Computed values

- Ga vacancy with added 2 H near the interface of amorphous SiO2 on amorphous InGaZnO4 (model 2), within non-crystalline InGaZnO$_{4}$, 2.4 Å from interface no. 1: HSE (remark: one site in one model; the defect moves or rebonds away from this site; includes a wider rearrangement of the stack; not checked against measurements) binding energy relative to 2 separated H interstitials 5.0 Å deep in amorphous InGaZnO$_{4}$ (positive for binding), with the Fermi level at the a-InGaZnO$_{4}$ CBM 2.49 eV